crystal	space group	method	remark	result
Sr2InIrO6	C2/m, #12	r²SCAN shifted to the HSE06 gap	-	calculated energy difference ΔE (absorption onset minus band gap) 0.03 eV; threshold energy for direct absorption of 10 per micrometer 1.57 eV; coefficient of direct absorption for 589 nm light 7.6 per μm; theoretical maximum power conversion efficiency of a 0.5 μm thick solar cell from direct absorption 30.4 %
CsCl-type TbMg	-	DFT (r2SCAN)	-	average interband contribution to Im(ε) in the 800–2500 nm range 23
Ca6AuN3Br2	P-3m1	DFT (r2SCAN)	-	effective mass of conduction electrons within the a–b plane 0.20 m₀
ZrMnAs	P-62m	DFT (r2SCAN)	-	B0 128 GPa
Y3Mg3PdPt2	P-62m	DFT (r2SCAN)	-	reflection dip wavelength λ_dip 400 nm; reflectance R(λ_dip) 37 %
K2BeTe2	Ibam	r²SCAN+rVV10	-	magnitude of e²qQ/h at the Be site 0.032 MHz; highest ν_NQR(Be) 0.017 MHz; Vzz at the Te nucleus -17.6 ×10²¹ V/m²; Te-site field-gradient asymmetry parameter 0.17
CsKUCl6	P-31c, #163	hybrid DFT (HSE06)	-	calculated energy band gap 3.3 eV
KCr3S5	C2/m, #12	DFT (r2SCAN)	-	density-of-states mass of conduction electrons 2.7 m₀; effective density of states for electrons at T = 300 K 1.1e+20 cm⁻³; ΔE to next CB (same spin) 0.04 eV; hole effective mass mh* 5.4 m₀; hole density-of-states effective mass 5.7 m₀; effective valence band density of states (300 K) 3.4e+20 cm⁻³
ScHf4In	Cmmm, #65	DFT (r2SCAN)	-	number of interstitial electrons per formula unit 0.25
SrPdCuSbAs	P4/nmm, #129	DFT (r2SCAN)	-	g(EF) 0.28 per eV per atom
RbZn2(HPO4)(PO4)	P-1, #2	DFT (r2SCAN)	-	4p-projected electron count per Rb site in the occupied bands 6.0; VBM-referenced center of mass of the occupied Rb 4p partial DOS -8.28 eV; 3d-projected electron count per Zn site in the occupied bands 9.9; VBM-referenced center of mass of the occupied Zn 3d partial DOS -3.81 eV; 1s-projected electron count per H site in the occupied bands 0.4; VBM-referenced center of mass of the occupied H 1s partial DOS -7.96 eV
Ca3Cu11	Immm	DFT (r2SCAN)	-	real relative permittivity (n² − k²) at 633 nm -9.8; imaginary permittivity ε″ at 633 nm 9.5
LiFeP	P4/nmm, #129	DFT (r2SCAN)	-	net spin moment 0.0 Bohr magnetons per atom
KIrBeH6	P312	DFT (r2SCAN)	-	heat of formation -0.3 eV atom⁻¹
Ba2Fe2Ge2N	C2/m	DFT (r2SCAN)	-	5d-projected local density of states at the Fermi level per eV per barium atom 0.27; 3d-projected local density of states at the Fermi level per eV per iron atom 0.48; 4s-projected local density of states at the Fermi level per eV per germanium atom 0.011; 4p-projected local density of states at the Fermi level per eV per germanium atom 0.46; 2p-projected local density of states at the Fermi level per eV per nitrogen atom 0.12
NaRhF5	C2/c, #15	DFT (r2SCAN)	-	nearest-neighbour Rh–F distance 1.88 Å; nearest-neighbour Na–F distance 2.23 Å
AcAgCl4	C2/m, #12	r²SCAN+rVV10	-	mean atomic volume 27 Å³ per atom
Ti3Ta2Mn3	Immm, #71	DFT (r2SCAN)	-	net spin moment 0.4 Bohr magnetons per atom
Ca2Mg3Au2In	Cm, #8	DFT (r2SCAN)	-	N(EF) with SOC 0.45 per eV per atom
C11H15Cl2NO6	P-1, #2	r²SCAN+rVV10 shifted to the HSE06 gap	-	static index of refraction (electronic only) 1.78; ion-clamped dielectric constant 3.19; n at 589 nm 1.91; double refraction at long wavelengths 0.395; Δn(589 nm) 0.496; threshold energy for direct absorption of 1 per micrometer 2.38 eV
Y5AgAu4	P4/mmm, #123	DFT (r2SCAN)	metallic, and in good metals electrons carry most of the heat	ratio of bulk modulus to shear modulus 2.66; compressional wave velocity 3.74 km s⁻¹; transverse wave speed cT 1.87 km s⁻¹; mean sound velocity vm 2.10 km s⁻¹; Debye temperature θD 219 K; κ_min 0.51 W/(m·K)
RbAuH4	C2/c, #15	r²SCAN+SOC	-	energy separation of the spin-split valence bands 0.00 meV; valence-band spin-splitting coefficient α 0.00 eV Å; SOC-induced conduction-band spin splitting 0.00 meV; spin-splitting strength α in the conduction band 0.00 eV Å
Sr3MnFeO7	I4mm, #107	hybrid DFT (HSE06)	-	calculated energy band gap 0.8 eV
Sc6CBi2	Fm-3m, #225	DFT (r2SCAN)	-	mean atomic volume 21 Å³ per atom